Compound	Symmetry	Case	Method	Calculated band-gap energy [eV]	expt.
Al₂SiGeTe₆	Cm	-	optB86b-vdW	1.03	-
Ta₄RhAu₃	I4/mmm	-	DFT-HSE06	0.00	-
In₂Al₅P₃As₄	R3m	-	DFT (LDA)	0.81	-
Mg₂GeO₄	P3̄m1	lattice parameters set to Mg₂SiO₄ values	DD-r2SCANH	7.81	Mg2GeO4 (spinel, Fd-3m): optical gap = 5.1 eV (film, spectroscopic ellipsometry)